Crystal; Symmetry; System; Theory; Density of states N(E) averaged over approximately EF ± 0.4 eV [states/eV per atom]
Hf3ZrCN3; Pm-3m; neutral N vacancy, 32-atom cell; DFT (r2SCAN); 0.288
hexagonal WN; P6̄m2; substitutional lanthanum on the tungsten site, 25% La doping; WC; 0.350